{"formula": "C5H5FBrN", "sg": "P21/m", "xc": "r2SCAN+D4", "remark": "doubtful", "hole mass (harmonic mean over directions) [m_e]": 2.571}
{"formula": "Ti4MoGeSi2", "sg": "Imm2", "xc": "PBEsol", "volume [Å³ per atom]": 14.7}
{"formula": "ordered Sc3Sn0.5Ge0.5S2", "sg": "C2/m", "case": "+2% uniaxial deformation along [010]", "xc": "SevenNet-0 (machine-learned potential)", "volume [Å³ per atom]": 19.8}
{"formula": "In2GeF4", "sg": "I4/mmm", "xc": "HSE06", "calculated band gap [eV]": 1.45}